DFT results

Task: estimate the HSE result for Zn4Ga2O7 (space group P63/mmc).
Answer: HSE06-calculated scattering efficiency S of the strongest Raman band above 50 cm⁻¹ 5.8 10⁻⁹ per cm and steradian, total Raman dS/dΩ (HSE06, non-LO modes with ω > 50 cm⁻¹) 22.2 10⁻⁹ per cm and steradian, fraction of the total integrated Raman intensity in the strongest peak (HSE06) 26 % and highest zone-centre vibrational wavenumber from HSE06, excluding the LO shift 663 1/cm